1. interstitial carbon close to the interface of SiO2 with the (11-20) face of 4H-SiC, 4.6 Å from interface 2 in the amorphous SiO2 layer, with 1 O and 1 Si nearest neighbors at charge +2 versus 1 O and 2 Si at charge -2: TASK (remark: one site in one model; includes a wider rearrangement of the stack; its rebonding leaves an atom further out short of a bond; not converged with the cell's size; the same calculation in HSE06 missed its lab check) effective Hubbard correlation energy U of the defect at charge +1 -1.00 eV
2. In on Al's site near the interface of Al2O3 on As-terminated In0.5Ga0.5As(001), 0.2 Å into the amorphous Al2O3 from interface 1, the upper As-terminated (001) face of In0.5Ga0.5As against Al2O3, at a site bonded to 1 As + 4 O: HISS (remark: one site in one model; includes a wider rearrangement of the stack; not converged with the cell's size; the same calculation in HSE06 missed its lab check) effective Hubbard correlation energy U of the defect at charge -1 0.21 eV